Q: What does DFT-PBEsol give for a neutral Ga_i center in In2GaN3 (Pm) (supercell of 24 atoms)?
A: The maximum host-atom displacement is 2.010 Å.

Q: What does DFT-PBE give for a neutral F interstitial in In2AlP3 (P3m1) (24-atom cell)?
A: The maximum host-atom displacement is 0.329 Å.

Task: estimate the DFT-PBEsol result for a neutral Cu interstitial in TiSiC2 (R3m) (under -1% of biaxial strain in the (0001) plane (on the ordered crystal's own axes), 64-atom cell).
Answer: maximum host-atom displacement 0.148 Å

Task: estimate the PBE+D3(BJ) result for a neutral F_i center in HfSnSe4 (P-3m1) (supercell of 24 atoms).
Answer: maximum host-atom displacement 0.514 Å

Q: What does PBE+D3(BJ) give for a neutral Cu_i center in W3MoS5Se3 (P3m1) (supercell of 36 atoms)?
A: The maximum host-atom displacement is 0.236 Å.

Task: estimate the DFT-PBE result for a neutral B interstitial in B20 CoSi (P213) (32-atom cell).
Answer: maximum host-atom displacement 0.301 Å

Q: What does DFT-PBEsol give for a neutral Mg_i center in magnesium nitride chloride (R-3m) (supercell of 28 atoms)?
A: The maximum host-atom displacement is 1.646 Å.

Q: What does DFT-PBEsol give for a neutral F_i center in ordered Ge0.5Si0.5O2 (Cmmm) (supercell of 24 atoms)?
A: The maximum host-atom displacement is 0.795 Å.

Task: estimate the DFT-PBEsol result for a neutral Li interstitial in MgZnAl4O8 (F-43m) (28-atom cell).
Answer: maximum host-atom displacement 0.314 Å

Task: estimate the DFT-r2SCAN result for a neutral H_i center in cubic gallium arsenide (supercell of 32 atoms).
Answer: maximum host-atom displacement 0.552 Å

Q: What does DFT-PBE give for a neutral Li_i center in silica (P6322) (supercell of 36 atoms)?
A: The maximum host-atom displacement is 0.491 Å.

Q: What does DFT-PBEsol give for a neutral V_Si center (site 5 of 6) in Si2CGe (P3m1) (supercell of 36 atoms)?
A: The maximum host-atom displacement is 0.460 Å.

Task: estimate the DFT-r2SCAN result for a neutral O_i center in InGaO3 (R3c) (supercell of 40 atoms).
Answer: maximum host-atom displacement 0.928 Å

Q: What does DFT-PBEsol give for a neutral H_i center in B1 lead telluride (supercell of 32 atoms)?
A: The maximum host-atom displacement is 0.272 Å.

Q: What does DFT-r2SCAN give for a neutral Zn_i center in NaZnAs (P4/nmm) (supercell of 24 atoms)?
A: The maximum host-atom displacement is 0.339 Å.

Task: estimate the DFT-PBEsol result for a neutral C_i center in dititanium carbide (Fd-3m) (supercell of 24 atoms).
Answer: maximum host-atom displacement 0.060 Å